Calculated properties

[r2SCAN meta-GGA] c-boron arsenide, As–H complex (As_B–H_i), q = -1 (remark: such values missed their lab check, which had only other elements; one k-point can split like atoms by about 0.3 eV): initial-state chemical shift of the B 1s binding energy with respect to the defect-free host, averaged over 2 atoms located 2.6 Å from the center of the defect = -0.25 eV, initial-state ΔBE(B 1s) vs. defect-free crystal (single atom at r = 2.7 Å from defect center) = -0.21 eV, initial-state chemical shift of the B 1s binding energy with respect to the defect-free host, averaged over 2 atoms located 3.6 Å from the center of the defect = -0.24 eV, initial-state chemical shift of the B 1s binding energy with respect to the defect-free host, averaged over 2 atoms located 3.7 Å from the center of the defect = -0.25 eV, initial-state chemical shift of the B 1s binding energy with respect to the defect-free host, averaged over 2 atoms located 5.9 Å from the center of the defect = -0.35 eV